Simulation summary

Formula & Method & Remark & Au–V pair migration energy (Rh sites) [eV] \\
\hline
gold volume diffusion in crystalline fcc rhodium & RPBE & the same calculation in r2SCAN missed its lab check & 1.74 \\